Simulation summary

monoclinic Ru2AgCuNi2 [Pm] was studied in PET-OMat-S (machine-learned potential), where its energy of mixing from Ru2AgCu3 and Ru2AgNi3 in the Amm2 structure equals 16.57 meV/atom.

Within HSE06, Ru4Ag2CuNi5 [Cm] (remark: doubtful: it includes the strain energy of another functional's geometry) is found to have an energy of mixing from Ru2AgCu3 and Ru2AgNi3 in the Amm2 structure of -2.682 meV/atom.

Within HSE06, monoclinic Ru4Ag2Cu5Ni [Cm] (remark: doubtful: it includes the strain energy of another functional's geometry) is found to have an energy of mixing from Ru2AgCu3 and Ru2AgNi3 in the Amm2 structure of 44.00 meV/atom.